Simulation summary

According to r²SCAN+rVV10, InMe3 adsorbed on amorphous Si3N4 with 4.3 NH2 and 4.3 NH per nm² (coverage 0.86 per nm², intact) (remark: one small patch, and a learned potential made the glass; the surface is metastable, as it has a lower form; at best metastable, as a reacted form is lower in r2SCAN+rVV10) has an E_def,surf of 0.21 eV, an adsorbate contribution to the deformation energy of 0.22 eV, a ΔE_int of the deformed adsorbate and slab of -1.69 eV and a nonlocal correlation contribution to the adsorption energy (dispersion) of -0.42 eV. According to r²SCAN+rVV10, the O₃/monoclinic HfO₂(001) adsorption system, bare surface (molecular adsorption, coverage 0.95 nm⁻²) (remark: the surface is metastable, as it has a lower form; at best metastable, as a reacted form is lower in r2SCAN+rVV10; a bond of the surface opens) has an E_def,surf of 3.24 eV, an adsorbate contribution to the deformation energy of 1.12 eV, a ΔE_int of the deformed adsorbate and slab of -6.24 eV, a nonlocal correlation contribution to the adsorption energy (dispersion) of -0.24 eV, a ΔE_ZPE on adsorption of 0.06 eV and an ω_max of the adsorbate (harmonic) of 989 1/cm.